## KRhSe2 (R-3m), Ca substituting for K, 1 in 7
HSE06 hybrid DFT results
calculated widest gap near the Fermi level: 1.628 eV
calculated gap between filled and empty levels: 0.000 eV

## MgTi3Co4 (R-3m), Ni substituting for Co (next to 6 Co, 1 Mg and 7 Ti), 1 in 16
r2SCAN meta-GGA results
substitution energy: -0.01 eV

## Fe2Ge (I4/mmm), (100)-oriented surface, 7.6 Å film
HISS results
work function: 3.78 eV

## Ba2CdSb2 (Cmc2_1), (100)-oriented surface, 4.9 Å film
HSEsol results
calculated band gap: 1.63 eV

## AlB3P2As2 (P3m1), (11-20)-oriented surface, 5.1 Å film
vdW-DF results
remark: doubtful: it includes the strain energy of another functional's geometry
surface energy: 0.69 J/m²

## MgLa2Sn8 (Cmmm), Ga substituting for Sn (site 2 of 3), 1 in 24
r2SCAN meta-GGA results
density of states within about 0.4 eV of the Fermi level: 0.516 states/eV per atom

## Rh2O3(II)-type ferric oxide, (100)-oriented surface, 3.4 Å film
HSE06 hybrid DFT results
remark: doubtful
electron affinity: 4.87 eV
observed: Fe2O3 (α, R-3c): electron affinity = 4.5 eV

## SrRh2B2N (I4/mmm)
TM results
density of states within about 0.4 eV of the Fermi level: 0.295 states/eV per atom